First-principles data

crystal, space group, functional, remark, result
Ag₂PbCuBr₆, "P1, #1", r2SCAN+U+rVV10, -, magnetization M 0.1 Bohr magnetons per atom
Ba₂Pb₂Cu₂TaO₈Cl, "P4/mmm, #123", r2SCAN, -, formation enthalpy -2.1 eV/atom
Cs₂GeP₂, "Ibam, #72", r2SCAN+rVV10, -, formation enthalpy -0.5 eV/atom
Mg₁₅Si, "P-6m2, #187", r2SCAN, "metallic, and in good metals electrons carry most of the heat", B/G 2.31; longitudinal speed of sound 5.96 km s⁻¹; S-wave velocity V_S 3.12 km s⁻¹; average sound velocity 3.49 km s⁻¹; T_Debye 372 K; minimum lattice thermal conductivity 0.87 W/m-K
CdUBr6, C2/m, r2SCAN+rVV10, -, formation enthalpy -1.3 eV/atom
FeTi₄(PO₄)₆, "C2, #5", r2SCAN+U, -, V/N 13 Å³/atom
LaIrPd₂Al₄, "R-3m, #166", r2SCAN, -, La 5d partial density of states at the Fermi level per eV per La atom 0.73; La 4f partial density of states at the Fermi level per eV per La atom 0.12; Ir 5d partial density of states at the Fermi level per eV per Ir atom 0.38; Pd 4d partial density of states at the Fermi level per eV per Pd atom 0.19; Al 3p partial density of states at the Fermi level per eV per Al atom 0.24
ScCu2Al3, P6/mmm, r2SCAN, -, K_0 112 GPa